First-principles data

O substituting for N adjacent to O substituting for N in aluminum nitride (charge -1, spin 1/2, about C1 symmetry, nucleus: Al with 4 N at 1.87 to 1.90 Å, 3.2 Å from the atom with the most spin) was studied in HSE (remark: this charge is never the stable one), where its quadrupole coupling constant C$_{Q}$(²⁷Al) equals 2.17 MHz, its quadrupolar asymmetry parameter η$_{Q}$ equals 0.87, its spin density integrated over the atom's Voronoi cell equals 0.009 electrons, its local s-channel spin population (PAW-sphere projection) equals 0.003 electrons, its N$_{p}$↑ − N$_{p}$↓ in the atom's PAW sphere equals 0.003 electrons and its d-orbital spin population in the atom's PAW sphere equals 0.001 electrons.
C substituting for O adjacent to C substituting for O in α-aluminium oxide (space group R$\bar{3}$c, no. 167) (charge 0, spin 1, about C1 symmetry, nucleus: Al with 5 O at 1.86 to 2.02 Å and 1 C at 2.05 Å, 2.95 Å from the atom with the most spin) was studied in DD-PBE0 on HSE06 geometries, where its quadrupole coupling constant C$_{Q}$(²⁷Al) equals -5.09 MHz and its spin density integrated over the atom's Voronoi cell equals 0.081 electrons.